DFT results

gaseous Sn(OH)4⁻, doublet, anion of: tetrahydroxotin | ωB97X-D3(BJ) | Sn Hirshfeld charge: 0.39 e | lowest net charge (Hirshfeld) on an individual hydroxido ligand: -0.36 e | highest Hirshfeld charge on an OH ligand: -0.34 e | unpaired spin population on tin from Hirshfeld analysis: 0.59 | lowest Hirshfeld spin population among the hydroxide ligands: 0.04 | maximum integrated Hirshfeld spin density on one hydroxyl ligand: 0.16
gaseous SnClI, name: chloroiodotin | ωB97X-D3(BJ) | Sn Hirshfeld charge: 0.42 e | Cl Hirshfeld charge: -0.25 e | I Hirshfeld charge: -0.17 e